PBEsol run on Ti₅Nb₃CN₇ [Cm], Zr dopant on a Ti site (site 3 of 4), 1 out of 10 finished: electronic DOS in a window of about ±0.4 eV centered on the Fermi energy = 0.394 states/eV per atom
HSE06 run on MgZnRhO₄ [Imma], Al dopant on a Zn site, 1 out of 4 finished: electronic DOS in a window of about ±0.4 eV centered on the Fermi energy = 0.055 states/eV per atom, spin polarization around the Fermi energy = -99.53 %, total spin magnetic moment of the cell = 3 Bohr magnetons, largest local magnetic moment (spin contribution) = 0.583 Bohr magnetons
PBEsol run on La₆SbTe₃S₂ [C2/m] finished: electronic DOS in a window of about ±0.4 eV centered on the Fermi energy = 0.539 states/eV per atom
HSE06 run on HfTa₅N₆ [P3̄m1], Nb dopant on a Hf site, 1 out of 4 finished: electronic DOS in a window of about ±0.4 eV centered on the Fermi energy = 0.203 states/eV per atom
r²SCAN+SOC run on Zr₆AuSn [Pm3̄], neutral Sn-on-Au antisite defect, 32-atom supercell finished: electronic DOS in a window of about ±0.4 eV centered on the Fermi energy = 0.875 states/eV per atom
LDA run on AuCu3-type ScGa₃ (remark: doubtful) finished: electronic DOS in a window of about ±0.4 eV centered on the Fermi energy = 0.352 states/eV per atom
MS-PBEl run on AuSn4Sb [C2/c] finished: electronic DOS in a window of about ±0.4 eV centered on the Fermi energy = 0.476 states/eV per atom
HISS run on La₂RhNiB₂N₂ [P4̄m2] finished: electronic DOS in a window of about ±0.4 eV centered on the Fermi energy = 0.208 states/eV per atom, Hill shear modulus = 87.50 GPa, isotropic Young's modulus in the Voigt–Reuss–Hill (VRH) scheme = 225.0 GPa, second-order elastic constant C11 = 269.1 GPa, second-order elastic constant C12 = 113.7 GPa, second-order elastic constant C13 = 125.7 GPa
r²SCAN+SOC run on V₅S₄ [I4/m] finished: electronic DOS in a window of about ±0.4 eV centered on the Fermi energy = 0.595 states/eV per atom
OFR2 run on Y₃Rh₃In₂ [P6₃/mcm] finished: electronic DOS in a window of about ±0.4 eV centered on the Fermi energy = 0.647 states/eV per atom
r²SCAN+SOC run on NiIn5 [I4/mcm] finished: electronic DOS in a window of about ±0.4 eV centered on the Fermi energy = 0.315 states/eV per atom
r2SCAN run on Ba₂TiNbO₆ [Fm3̄m], neutral Ba-site vacancy, 40-atom supercell finished: electronic DOS in a window of about ±0.4 eV centered on the Fermi energy = 0.180 states/eV per atom